Calculated properties

## MgZnHfO4 in Imma
r²SCAN results
E$_f$: -2.97 eV atom⁻¹

## Au2Ge in Fm-3m, on the lattice of Au2Si
PET-OMat-S (machine-learned potential) results
compression modulus: 148 GPa

## C$_{17}$H$_{22}$B$_{10}$ in P-1, P = 1 GPa
TASK results
calculated band-gap energy: 2.34 eV

## Ru$_7$Rh$_2$Ni in P3m1, -3% (0001) biaxial strain
MACE-MPA-0 (machine-learned potential) results
energy relative to the unstrained structure: 58.37 meV per atom
average in-plane stress (σ$_{xx}$ + σ$_{yy}$)/2 (tensile > 0): -24.04 GPa

## α-Mg$_2$V$_2$O$_7$, uniaxially strained by -1% along [010]
r²SCAN results
remark: without LO-TO splitting
highest-frequency Γ mode without LO–TO splitting: 1003 cm⁻¹

## TaNbInGe in P-3m1
HSE06 results
remark: doubtful: it relaxed to a cell whose proportions differ from the given one's by over 8%
compression modulus: 122 GPa

## RuNiAu$_5$Al in Pmm2
LAK results
optical reflectivity at a wavelength of 589 nm: 60.91 %
index of refraction n for 589 nm light: 3.084
extinction coefficient k at 589 nm: 3.857
index of refraction n for 193 nm light: 1.477
extinction coefficient k at 193 nm: 1.750

## Ge3SbO4F3 in P1
evGW@r2SCAN results
calculated lowest direct band-gap energy E$_{dir}$: 5.446 eV

## Mg$_2$HgZnTe$_4$ in Pm
r²SCAN results
cell volume per atom: 32.8 Å³/atom

## SrCd5 in F-43m
r²SCAN results
E$_f$: -0.16 eV atom⁻¹

## Co$_2$Cu$_2$NiAl$_5$ in P-1
SOGGA results
electronic DOS in a window of about ±0.4 eV centered on the Fermi energy: 0.453 states/eV per atom

## Bi2TaNbO8 in P2/c
SevenNet-l3i5+D3(BJ) (machine-learned potential) results
VRH shear modulus G: 32.42 GPa
Young's modulus E in the Hill approximation: 89.50 GPa
VRH Poisson's ratio: 0.381
polycrystalline P-wave velocity: 4.838 km/s
transverse sound velocity v$_t$ of the polycrystalline aggregate: 2.125 km/s
θ$_D$ from the mean sound velocity: 284.6 K